Calculated properties

* sublimation Os2(C5HF6N2)2(CO)6(s) → Os2(C5HF6N2)2(CO)6(g) (C5HF6N2 has SMILES FC(F)(F)c1cc(C(F)(F)F)[n-]n1), molecular solid, P$\bar{4}$21m, 2 f.u. per primitive cell: rev-vdW-DF2 (remark: this method missed its lab check on differences between like compounds) zero-point energy contribution to the sublimation enthalpy -3.6 kJ/mol
* sublimation of 1/2 mol of solid Ta$_2$Br$_{10}$ to give 1 mol of gaseous TaBr$_5$, molecular solid, C2/m, 3 f.u. per primitive cell: rev-vdW-DF2 (remark: this method missed its lab check on differences between like compounds) zero-point energy contribution to the sublimation enthalpy -1.7 kJ/mol
* solid In2(tmeda)(Me)6, hypothetical molecular crystal built by substitution into the Ga analogue's structure, P21/c, 2 f.u. per primitive cell: rev-vdW-DF2 (remark: this method missed its lab check on differences between like compounds; the real compound may be bridged, and far less volatile) zero-point energy contribution to the sublimation enthalpy -6.4 kJ/mol
* sublimation 1/2 Al2(OSiMe3)2Cl4(s) → AlC3Cl2H9OSi(g), molecular solid, P21/c, 2 f.u. per primitive cell: rev-vdW-DF2 (remark: this method missed its lab check on differences between like compounds) zero-point energy contribution to the sublimation enthalpy -5.4 kJ/mol
* solid Sn(Me)Cl3, molecular crystal, space group Pna21: rev-vdW-DF2 (remark: this method missed its lab check on differences between like compounds) zero-point energy contribution to the sublimation enthalpy -2.8 kJ/mol
* reaction 2 ZnCl$_2$(s) = Zn$_2$Cl$_4$(g), framework structure, space group P21/c, 12 formula units per primitive cell: rev-vdW-DF2 (remark: this method missed its lab check on differences between like compounds) zero-point energy contribution to the sublimation enthalpy -3.5 kJ/mol
* solid Rh(C5Me5)(cod), hypothetical molecular crystal built by substitution into the Co analogue's structure, P21/c, 4 f.u. per primitive cell: rev-vdW-DF2 (remark: this method missed its lab check on differences between like compounds) zero-point energy contribution to the sublimation enthalpy -2.4 kJ/mol
* sublimation of 1/3 mol of solid Ru$_3$(CO)$_{12}$ to give 1 mol of gaseous RuC$_4$O$_4$, molecular solid, P21/c, 4 f.u. per primitive cell: rev-vdW-DF2 (remark: this method missed its lab check on differences between like compounds) zero-point energy contribution to the sublimation enthalpy -6.2 kJ/mol
* solid W(C4H6F3O)4O (C4H6F3O has SMILES CC(C)([O-])C(F)(F)F), molecular solid, C2/c, 2 f.u. per primitive cell: rev-vdW-DF2 (remark: this method missed its lab check on differences between like compounds) zero-point energy contribution to the sublimation enthalpy -2.4 kJ/mol
* solid Ni(C10H20N3S2)2 (C10H20N3S2 has SMILES CCN(CC)C(=S)N=C([S-])N(CC)CC), molecular solid, P$\bar{1}$, 2 f.u. per primitive cell: rev-vdW-DF2 (remark: this method missed its lab check on differences between like compounds) zero-point energy contribution to the sublimation enthalpy -3.9 kJ/mol
* solid Ga(dmae)2Cl, molecular crystal, space group Pna21, 4 formula units per primitive cell, an ordered model of a disordered crystal: rev-vdW-DF2 (remark: this method missed its lab check on differences between like compounds) zero-point energy contribution to the sublimation enthalpy -3.5 kJ/mol
* sublimation Ti2(C6H15NSi)2(NMe2)4(s) → Ti2(C6H15NSi)2(NMe2)4(g) (C6H15NSi has SMILES CC(C)(C)[Si](C)(C)[N-2]), molecular solid, P21/c, 2 f.u. per primitive cell: rev-vdW-DF2 (remark: this method missed its lab check on differences between like compounds) zero-point energy contribution to the sublimation enthalpy -2.9 kJ/mol